DFT results

## F6InMoV [Ima2]
DFT (r2SCAN) results
calculated density: 3.94 g/cc
signed distance to the hull of all other phases (positive above): 140 meV/atom
crystal binding energy relative to isolated atoms: 4.54 eV/atom
density of states at the Fermi level: 0.15 per eV per atom

## Au2CrO6Pt [Pn-3]
r2SCAN+U results
calculated density: 11.18 g/cc
signed distance to the hull of all other phases (positive above): 100 meV/atom